DFT results

bare Ru(0001), reaction Hf(NEtMe)4 → C12H31HfN4* + H* (by C-H scission; Hf(NEtMe)4 = tetrakis(ethylmethylamido)hafnium) at a full inhibitor layer of (dimethylamino)trimethylsilane (bound by SiMe3(NMe2) → SiC5H14N* + ½ H2; 1.9 per nm²), less one molecule per cell,, 1.57 nm² cell; optB88-vdW//r²SCAN+rVV10 (remark: not checked against measurements; the inhibitors move aside, over an unknown barrier); reaction energy to the adsorbed products, relative to the separated reactants: -2.60 eV
SiBCN glass (H atomic fraction 8%, model stoichiometry Si₂₈B₂₄N₅₄C₈H₁₀), reaction B-N + NH3 → B-NH2 + H-N of one molecule with one B-N bond, one representative 1.58 Å bond forming angles of 103°, 106° and 136° at N, with 3 N ligands on the attacked B and 3 B and 1 Si on the leaving N; rev-vdW-DF2 on r²SCAN+rVV10 geometries (remark: the same calculation in r2SCAN+rVV10 missed its lab check on reaction energies; the glass is a bond-switching model; other bonds change too; this glass's gap and easiest reactions may be those of defects); ΔE_rxn (vs. free molecule + empty glass, negative = favourable): 0.62 eV
CH₂C(C)CH₂(ads) → CH₂CCH₂(ads) + C(ads) on θ-CuAl₂(001) with Al termination; RPBE//rev-vdW-DF2 (remark: not checked against measurements; the surface itself rearranges); energy change of the surface reaction, each species adsorbed on its own: 0.52 eV
reaction SiF2I* → SiFI* + F* on Si-terminated ZrSi2(021) (axes c < a < b); rev-vdW-DF2 (remark: not checked against measurements); energy change of the surface reaction, each species adsorbed on its own: -0.18 eV
pristine Ta(110), reaction aniline → C6H6N* + H* (by C-H scission), surface cell area 1.23 nm²; r²SCAN+rVV10 (remark: not checked against measurements); adsorbed-product state energy with respect to the isolated reactants (with annealing of the surface): -4.60 eV
the reaction CH2CHCH* → CHCHCH* + H* on Rh(211); RPBE//rev-vdW-DF2 (remark: not checked against measurements); energy change of the surface reaction, each species adsorbed on its own: -0.09 eV
H/Si(110) surface, H-covered everywhere but the reaction site, reaction BCl3(g) → BCl2* + Cl* (dissociative adsorption) at two top atoms that surface each other across a trough (bare Si and bare Si), 1.25 nm² supercell; ωB97M-V//r²SCAN+rVV10 (remark: not checked against measurements); reaction energy from separated reactants to product: -2.75 eV
amorphous SiO2 with 1.4 free OH per nm², ligand transfer O* + SF4 → O-SF3* + F*, which hands F to a top Si atom (originally bonded to 4 O), 1.45 nm² cell; RPBE//r²SCAN+rVV10 (remark: not checked against measurements; one patch of a glass that a learned potential made; other bonds change too; the site is in a strained three-membered ring; the surface is metastable, as it has a lower form); reaction energy relative to the separated reactants: -0.72 eV